DFT results

We ran PBEsol on monoclinic AuYSrS3 (space group C2/m, #12) (remark: doubtful) and found that its softest optical mode frequency at q = 0 (negative if unstable) is -99.90 cm⁻¹. When MnGa2SbO8 (space group Cmmm) (at 5 GPa) is calculated with r2SCAN, the maximum first-shell O–neighbour separation r_max is 1.995 Å and the ΔV/V_0 is -2.243 %. We ran GFN1-xTB (tight binding) on tetragonal Al4InP4As (space group I-4, #82) and found that its atomic volume is 22.3 Å3/atom. We ran EAM (force field) on monoclinic Cu2Ni4Co (space group C2/m, #12) and found that its bulk modulus is 163 GPa. We ran PBEsol on monoclinic In5Br4I (space group C2/m, #12) (remark: doubtful) and found that its hole effective mass m_h* harmonically averaged over directions is 0.211 m_0. When tetragonal LuY4P5 (space group I4/m, #87) is calculated with r2SCAN, the theoretical density is 5.043 g/cm³, the mean nearest-neighbor separation is 2.808 Å, the cell length a is 8.936 Å, the lattice parameter c is 5.653 Å and the ⟨d_NN⟩ (Lu site, 6-fold coordination) is 2.805 Å. We ran HSE06 on cubic TaZrSr2O6 (space group Fm-3m, #225) and found that its formation energy from the elements is -3.13 eV/atom. We ran HSEsol on orthorhombic TiHf3N2 (space group Amm2, #38) ((001) biaxial strain, ε = +1%) and found that its density of states within about 0.2 eV of the Fermi energy is 0.319 states/eV per atom. We ran r2SCAN on HfZrN2 (space group C2/m) (+0.5% biaxial strain in the (001) plane) and found that its cell length a is 14.09 Å, its length of lattice vector b is 3.228 Å, its lattice parameter c is 6.430 Å, its theoretical density is 10.42 g/cm³, its mean nearest-neighbor separation is 2.247 Å and its shortest N nearest-neighbour distance is 2.221 Å. Experimentally, PBr5 (Pbcm) has a formation enthalpy of -269.9 kJ/mol (298.15 K). We ran PET-MAD-S 1.6 (machine-learned potential) on tetragonal PBr5 (phosphorus(V) bromide) (space group P4/nmm, #129) (remark: doubtful: it includes the strain energy of another functional's geometry) and found that its formation energy from the elements is -0.37 eV/atom. We ran r2SCAN on orthorhombic VTiGe4 (space group F222, #22) ((001) biaxial strain, ε = +0.8%) and found that its cell length a is 4.964 Å, its length of lattice vector b is 8.572 Å, its lattice parameter c is 8.630 Å, its theoretical density is 7.042 g/cm³, its mean nearest-neighbor separation is 2.589 Å and its shortest Ti nearest-neighbour distance is 2.588 Å. We ran SevenNet-l3i5 (machine-learned potential) on orthorhombic Ni4Zr3Ge4 (space group Immm, #71) ((001) biaxial strain, ε = +2.4%) and found that its atomic volume is 15.7 Å3/atom.